First-principles data

orthorhombic zirconium rhodium germanide (Zr3Rh4Ge4) [#71], wavelength: 633, thickness: 10
functional: r2SCAN, for the best-conducting or the mean polarisation
energy of the first plasmon for the polarisation of highest conductivity or averaged over polarisations: 20.48 eV

Pa3Os2RhP3 [P3m1], wavelength: 633, thickness: 10
functional: r2SCAN, for the best-conducting or the mean polarisation
energy of the first plasmon for the polarisation of highest conductivity or averaged over polarisations: 17.47 eV